Calculated properties

Calculations on the Sb$_{\mathrm{Si}}$–C$_{\mathrm{i}}$ center in silicon (charge +1, Cs symmetry, local vibrational mode: the highest of 3) with PBEsol at r²SCAN's lattice yield a vibrational wavenumber in the harmonic approximation using a cell with 64 sites and a single k point of 996 cm⁻¹.
With RPBE at r²SCAN's lattice, we obtain for the point defect B$_{\mathrm{i}}$ in m-hafnium oxide (charge +3, C1 symmetry, local vibrational mode: the 2nd highest of 3) (remark: its lab check passed, but had no case like this; the structure may be metastable in r2SCAN) a harmonic vibrational wavenumber of 980 cm⁻¹.
Calculations on C on Al's site next to Ca on Al's site in alpha-Al2O3 (R-3c) (charge -2, C1 symmetry, local vibrational mode: the 2nd highest of 2, mainly a stretch of O-C) with RPBE at r²SCAN's lattice (remark: its lab check passed, but had no case like this) yield a harmonic vibrational wavenumber of 966 cm⁻¹.
Calculations on the band of the bend of NH bonded to two Si (the 2nd highest in wavenumber of 3 such; one mode per cell) at the reacting site after the step N-H* + SiMe3Cl → N-SiMe2Cl* + CH4 on β-Si3N4(0001) with 6.0 NH2 and 6.0 NH per nm² (1.5 nm² cell) with r²SCAN+rVV10 (remark: such values missed their lab check in r2SCAN+rVV10; the product may have lower forms) yield an ω$_{harm}$ of 1217 cm⁻¹ and a harmonic wavenumber after deuteration (H → D) of 1009 cm⁻¹.
With rev-vdW-DF2, we obtain for the band of the O-H stretch of OH bonded to Ge (one mode per cell) at the reacting site after the step O-H* + SiMe3(NMe2) → O-SiMe3* + HNMe2 on Ge(100)-(2×1) surface made up of H–Ge–Ge–OH dimers with all OH groups on one side of the row (supercell cross-section 1.3 nm²) (remark: the product may have lower forms) an ω$_{harm}$ of 3643 cm⁻¹.
Calculations on the band of the Si-H stretch of SiH3 bonded to O (the higher in wavenumber of 2 such; one mode per cell) at the reacting site before the step O-H* + O-SiH3* → (O)2SiH2* + H2 (earlier: SiH3(NiPr2) binds at O-H and loses NiPr2 as HNiPr2) on amorphous SiO$_2$ with 4.1 OH/nm² (supercell cross-section 1.5 nm²) with rev-vdW-DF2 (remark: such values missed their lab check in r2SCAN+rVV10; one small patch, and a learned potential made the glass) yield an ω$_{harm}$ of 2179 cm⁻¹.
Calculations on the band of the Si-H stretch of SiH bonded to three C (the higher in wavenumber of 2 such; 2 modes per cell) at the reacting site after the step Si-H* + HfCl4 → Si-HfCl3* + HCl on 4H-SiC(0001), with one H on each top Si atom (1.0 nm² cell) with r²SCAN+rVV10 (remark: the product may have lower forms) yield an intensity-weighted band center in the harmonic approximation of 2239 cm⁻¹, a fundamental frequency in the Morse oscillator model of 2167 cm⁻¹ and a harmonic wavenumber after deuteration (H → D) of 1609 cm⁻¹.